DFT results

crystal	space group	system	theory	remark	formation energy [eV]
As2In5Sb3	No. 8	neutral antimony-site vacancy (site 1 of 3), 30-atom cell, from the pure elements	PBE+D3	doubtful: it includes the strain energy of another functional's geometry	2.09